Simulation summary

Formula	System	Functional	Remark	Initial-state oxygen 1s core-electron binding energy minus its mean value in the film without defects [eV]	O 1s binding energy shift in the initial-state approximation, relative to the same atom without the defect [eV]
amorphous InGaZnO4 of low density (5.53 g/cm³)	O atom (bonded to 2 In and 2 Zn; to 2 In and 1 Zn without the defect; 3.33 Å from the defect) at an O vacancy (charge +2; the missing O was bonded to 2 In and 1 Ga; nearest metals In at 2.1 Å, In at 2.5 Å, Ga at 2.6 Å, Ga at 3.2 Å and Zn at 3.6 Å)	r2SCAN	not checked against measurements; a learned potential made the glass; includes a lasting rearrangement of the glass; without the cell's charged background, about 0.2 eV higher per unit of positive charge; with the core hole its sign may differ	0.04	0.61